Simulation summary

1. NbCoTe2 (space group P3m1), sheet, 3 layers: LDA calculated E_gap 0.00 eV
2. NbW2Mo5 (space group I4/mmm, tetragonal): rev-vdW-DF2 density of states N(E) averaged over approximately E_F ± 0.4 eV 0.508 states/eV per atom
3. Hf3Zr6Ti3Fe2Se4 (space group P31m): PET-OMat-S (machine-learned potential) Debye temperature from elastic wave velocities 332.2 K
4. ordered Sn0.25Ge0.75Se2 (space group C2, monoclinic): LDA (remark: doubtful: it includes the strain energy of another functional's geometry) formation energy per atom -0.19 eV per atom
5. TaVW4Mo2 (space group P-4m2, tetragonal), neutral tantalum-on-vanadium antisite (Ta(V)), simulation box of 32 atoms: PBEsol density of states N(E) averaged over approximately E_F ± 0.4 eV 0.448 states/eV per atom
6. Na2FeSe2 (space group Ibam, orthorhombic), aluminum at the iron position (Al(Fe)), sublattice concentration 1/6: r2SCAN (remark: not the ground state) cell spin magnetic moment 19 μB, highest spin moment of any atom 3.377 μB
7. Sc2RhGa3 (space group P63/mmc, hexagonal): HSE12s calculated E_gap 0.00 eV
8. Au5Ag2Cu (space group I4/mmm, tetragonal), (100) face, thickness t = 8.0 Å: r2SCAN average distance from each atom to its closest neighbor 2.771 angstrom, height difference between the highest and lowest nuclei in the film 6.211 angstrom, shortest interatomic distance 2.672 angstrom
9. Na3CrO4 (space group I-42m, tetragonal), (100) face, thickness t = 10.0 Å: r2SCAN average distance from each atom to its closest neighbor 1.912 angstrom, height difference between the highest and lowest nuclei in the film 9.009 angstrom, shortest interatomic distance 1.660 angstrom
10. Cs4Cu2SbBi (space group Amm2, orthorhombic), zinc at the copper position (Zn(Cu)), sublattice concentration 1/8: r2SCAN+rVV10 energy of substitution 0.21 eV
11. ThCr2Si2-type BaRu2As2, (101) face, thickness t = 11.8 Å: r2SCAN+rVV10 density of states N(E) averaged over approximately E_F ± 0.2 eV 0.572 states/eV per atom
12. Ca2Mg6Y (space group P6/mmm, hexagonal), neutral calcium-on-magnesium antisite (Ca(Mg)), relative to the pure elements, supercell of 27 atoms: PBEsol E_f 0.46 eV
13. W3PN2 (space group R32, rhombohedral): PBEsol average volume per atom 11.7 Å³ per atom
14. TiMo7N8 (space group P-6m2), C substituting for N (site 4 of 4), 3.12% C: r2SCAN density of states N(E) averaged over approximately E_F ± 0.4 eV 0.422 states/eV per atom
15. ordered Ca4Sb2.5P0.5 (space group I-4, tetragonal), neutral missing calcium atom (v(Ca)) (site 2 of 2), simulation box of 28 atoms: TASK density of states N(E) averaged over approximately E_F ± 0.4 eV 0.311 states/eV per atom
16. Ca3RhGa3Ge2 (space group P-62m, hexagonal), (10-10) face, thickness t = 5.9 Å: r2SCAN surface energy per unit area 1.07 J/m^2
17. Cs3AgF4 (space group Immm, orthorhombic), (100) face, thickness t = 10.1 Å: HISS calculated E_gap 3.73 eV
18. ZrSnS4 (space group P21/m, monoclinic): MACE-MPA-0+D3(BJ) (machine-learned potential) average volume per atom 22.4 Å³ per atom
19. L12 MnPd3 (space group Pm-3m, cubic), neutral palladium-on-manganese antisite (Pd(Mn)), simulation box of 32 atoms: PBEsol density of states N(E) averaged over approximately E_F ± 0.4 eV 1.096 states/eV per atom, highest spin moment of any atom 4.003 μB
20. ZrS (space group P4/nmm, tetragonal): GFN1-xTB (tight binding) density of states N(E) averaged over approximately E_F ± 0.4 eV 3.405 states/eV per atom
21. Mg2ZnHgSe4 (space group Cm, monoclinic): DD-r2SCANH calculated E_gap 2.36 eV
22. In3Al2As2Sb3 (space group Cm, monoclinic), cadmium at the aluminum position (Cd(Al)) (site 2 of 2), sublattice concentration 1/6: PBEsol energy of substitution 0.19 eV
23. ScZr4Ru5 (space group P4/mmm, tetragonal), (110) face, thickness t = 9.1 Å: HSE06 WF 4.19 eV
24. Co2NiPtCu6 (space group Pm, monoclinic): N12 average volume per atom 11.7 Å³ per atom